orthorhombic ordered Ta<sub>0.5</sub>Nb<sub>0.5</sub>Pd<sub>2</sub> in Pmmm, orthorhombic; PET-OMAD-S (machine-learned potential); bulk modulus: 209 GPa
Hf2AlC MAX phase in P63/mmc; r2SCAN+SOC; volume: 16.5 Å³ per atom
tetragonal ordered AlAs<sub>0.8</sub>Sb<sub>0.2</sub> in I-4m2, tetragonal; r2SCAN; lowest optical phonon at the zone centre (negative if imaginary): 64.67 cm⁻¹; mean lattice thermal conductivity at 300 K: 47.78 W/(m K); lattice thermal conductivity across the c axis at 300 K: 56.70 W/(m K); mean lattice thermal conductivity at 300 K with a single isotope of each element: 48.31 W/(m K)
cubic LiMgHgBi in F-43m, cubic; SCAN+rVV10; volume: 21.8 Å³ per atom
Be3Cd2Zn2Se7 in R3m; PBEsol (remark: without LO-TO splitting); highest zone-center phonon: 546 cm⁻¹
triclinic AuPSeS in P1, triclinic; MACE-MPA-0+D3(BJ) (machine-learned potential); bulk modulus: 37 GPa
rhombohedral Cd<sub>3</sub>HgS<sub>2</sub>Se<sub>2</sub> in R3m, rhombohedral, (10-10) biaxial strain, ε = +1%; r2SCAN; volume: 27.5 Å³ per atom
cubic Laves phase NbCo<sub>2</sub>, (001) biaxial strain, ε = +2%; MACE-MPA-0 (machine-learned potential) (remark: without LO-TO splitting); highest zone-center phonon: 300 cm⁻¹
Ba2V3O9 in P21, +0.5% biaxial strain in the (001) plane; BEEF-vdW; magnetic moment: 0.07 μB per atom
NaAgCdGeSe4 in I-4; PBEsol; formation energy: -0.47 eV per atom
hexagonal Mg<sub>4</sub>IrPtSi<sub>2</sub> in P-6m2, hexagonal, in the Mg<sub>4</sub>IrPtAl<sub>2</sub> lattice; r2SCAN+SOC; density of states within about 0.2 eV of the Fermi level: 0.151 states/eV per atom
Fe6AlGaSi4 in I4/mmm; r2SCAN; density of states within about 0.4 eV of the Fermi level: 0.579 states/eV per atom
tetragonal CaPtN in P4<sub>2</sub>/mmc, tetragonal; optB86b-vdW; volume: 16.7 Å³ per atom
MgHg5S2Te4 in P3m1; r2SCANh (remark: doubtful: the k-mesh, or the interpolation on it, may be too coarse); computed smallest direct gap: 0.226 eV
orthorhombic NiGe in Pmmn, orthorhombic; r2SCAN+SOC; density of states within about 0.2 eV of the Fermi level: 0.301 states/eV per atom; mean Fermi velocity: 4.987 10⁵ m/s
tetragonal BaSrCuO<sub>2</sub>Se in I4/mmm, tetragonal, (001) biaxial strain, ε = +1.5%; optB88-vdW; density of states within about 0.4 eV of the Fermi level: 0.405 states/eV per atom